Q: What does r²SCAN give for an O atom (bonded to 1 In, 1 Ga and 1 Zn; 3.85 Å from the defect) at an O vacancy holding two H (charge +2; as one H on metal and a hydroxyl; the missing O was bonded to 3 In and 1 Zn; nearest metals Zn at 1.7 Å, In at 2.2 Å, In at 2.3 Å, In at 2.5 Å and Zn at 3.0 Å) in amorphous InGaZnO4 (remark: not checked against measurements; a learned potential made the glass; without the cell's charged background, about 0.2 eV higher per unit of positive charge; with the core hole its sign may differ)?
A: The O 1s BE shift (initial state only) vs. mean O BE of the defect-free film is -0.61 eV and the O 1s binding energy shift without final-state effects, relative to the same atom in the absence of the defect is 0.13 eV.